Computed values

Within PBEsol, As2AlN3 (space group #8) is found to have a mean As-site bond distance (CN = 4) of 2.194 angstrom. Within r2SCAN, PuZn2 (space group #227) is found to have a D(E) averaged from about 0.2 eV below to about 0.2 eV above E_F of 1.464 states/eV per atom, a spin polarization near the Fermi level of 56.92 % and a highest spin moment of any atom of 5.176 μB. Within PBEsol, MnPd5Si (space group #123) (+3.6% equibiaxial strain in (001)) is found to have a relative change in the (001) interplanar spacing of -3.911 %. Ag3BrI2 (space group #44) was studied in GFN1-xTB (tight binding), where its polycrystalline transverse sound velocity equals 1.234 km s⁻¹ and its Θ_D (elastic) equals 127.8 K. Within HISS, C8H10P2 (space group P21/c) (remark: doubtful) is found to have a conduction-band effective mass of 1.66 mₑ. CrPt6Sn (space group #123) (with the lattice vectors of CrRh6Sn) was studied in MS1, where its D(E) averaged from about 0.2 eV below to about 0.2 eV above E_F equals 0.764 states/eV per atom, its spin polarization near the Fermi level equals 50.72 % and its highest spin moment of any atom equals 2.682 μB. Within PET-OMAD-S (machine-learned potential), SrCa3Cu4 (space group #156) (under uniaxial strain of -1% in the [1-100] direction) is found to have a strain energy of 0.428 meV per atom and an applied uniaxial stress (σ > 0 for tension) of -0.508 GPa. Within PBEsol, Ba2TlO3F (space group P4/nmm) (remark: doubtful: the gap is so narrow that the bands may be inverted) is found to have a conduction-band effective mass of 0.30 mₑ. GaBi (space group Pm-3m) was studied in HSE06, where its D(E) averaged from about 0.2 eV below to about 0.2 eV above E_F equals 0.509 states/eV per atom and its mean Fermi velocity ⟨v_F⟩ equals 13.44 10⁵ m/s. Within r2SCAN, La3Cu4Ga4 (space group I-43m) is found to have a formation energy of -0.5 eV per atom. Within r2SCAN+rVV10, Pd2Se3 (space group #166) (under an applied pressure of 2 GPa) is found to have a mean atomic volume of 19 Å³ per atom. HfTaSnS6 (space group #8) (with the lattice vectors of HfVSnS6) was studied in r2SCAN+D3(BJ), where its calculated E_gap equals 0.0 eV. Within PBEsol, Cd2Hg6S5Te3 (space group #156) is found to have a formation energy of -0.2 eV per atom. Within r2SCAN, NaAc2FeS6 (space group #225) is found to have a mean atomic volume of 22 Å³ per atom. CdHg3MgTe5 (space group #160) (under an applied pressure of 6 GPa) was studied in r2SCAN, where its mean atomic volume equals 31 Å³ per atom. LuSbO4 (space group #141) (with the lattice vectors of LuVO4) was studied in DD-PBE0, where its calculated E_gap equals 5.1 eV.